## otherwise H-covered Si(110), those unreacted Si-H bonds that were held in place (8 per cell) around the step SiH2Cl* → SiH* + HCl(g) (at two bonded surface atoms (Si-SiH2Cl and Si-H)), 1.3 nm² cell
finite-field PBEsol results
remark: not checked against measurements; each bond is taken as a local mode
total IR intensity of their stretching modes before the reaction step (electric field normal to the surface): 43 km/mol